Computed values

A neutral missing Ag atom (16-fold site) in SrAg₅ [F4̄3m] (24-atom supercell) was studied in HSE12, where its density of states within about 0.4 eV of the Fermi level equals 0.282 states/eV per atom.
A neutral In-on-Ti antisite defect (next to 2 Hf, 4 In and 6 Ti) in Hf₂Ti₄In₃ [C2/m] (27-atom supercell) was studied in DFT-PBEsol, where its density of states within about 0.4 eV of the Fermi level equals 0.907 states/eV per atom.
Within DFT (LDA), In₂Ga₆P₇As [Cm] is found to have a calculated widest gap near the Fermi level of 0.758 eV and a calculated gap between filled and empty levels of 0.758 eV.
Within r2SCAN+rVV10+SOC, TlInTiF₆ [Cm] (remark: doubtful: it includes the strain energy of another functional's geometry) is found to have a formation energy of -2.9 eV per atom.